Simulation summary

Compound & Symmetry & Theory & Remark & Energy of mixing from Ba2MgInGe2 and Ba2MgInSi2 in the Pmm2 structure [meV/atom] \\
\hline
Ba₄GeIn₂Mg₂Si₃ & Fmm2 & revPBE+D3(BJ) & doubtful: it includes the strain energy of another functional's geometry & 1.104 \\